BaZnSi2N4 (I-4) / vdW-DF / hole effective mass (harmonic mean over directions) 1.459 m_0
K6S2Se (I4/mmm) / DFT (PBEsol) / ε(0) 6.2
Be4SO3 (P-43m) / AM05 / ε(0) 9.2
CuAu-ordered AlCuSe2, under uniaxial strain of -0.8% in the [110] direction / vdW-DF-cx / softest optical mode frequency at q = 0 (negative if unstable) 58.28 cm^-1
SnSi3Ge6 (Cm) / CAM-B3LYP (remark: without LO-TO splitting) / highest optical phonon frequency at Γ 419 cm^-1
SnZnO3 (Amm2) / r2SCAN meta-GGA (remark: doubtful) / hole effective mass (harmonic mean over directions) 1.486 m_0
VNb3 (Fm-3m) / vdW-DF-cx / average volume per atom 16.6 Å^3/atom
TaZrN (P4/nmm) / optPBE-vdW / electronic DOS in a window of about ±0.2 eV centered on the Fermi energy 0.669 states/eV per atom
ScZr2MgN (P4/mmm), +2.4% biaxial strain in the (001) plane, other dimensions held / HISS (remark: without LO-TO splitting) / highest optical phonon frequency at Γ 514 cm^-1
hcp Ru (P6_3/mmc), under uniaxial strain of +1% in the [1-100] direction / PET-MAD-S 1.6 (machine-learned potential) / softest optical mode frequency at q = 0 (negative if unstable) 185.9 cm^-1
TaCs2OBr5 (I4mm) / r2SCAN meta-GGA / average volume per atom 34.9 Å^3/atom
RbKH2F4 (I422), at 4 GPa / DFT-LDA / average volume per atom 12.1 Å^3/atom
PdNaCsH2 (I4mm) / mBJ / calculated Eg 1.09 eV
Ga4P3As (P3m1) / PBEsol+D3(BJ) / ΔEf -0.33 eV/atom
Al3In4As2Sb5 (R3m), under uniaxial strain of +3% in the [0001] direction / DFT (PBEsol) / softest optical mode frequency at q = 0 (negative if unstable) 22.77 cm^-1
Ga2NP (P-4m2) / DFT (PBEsol) (remark: without LO-TO splitting) / highest optical phonon frequency at Γ 534 cm^-1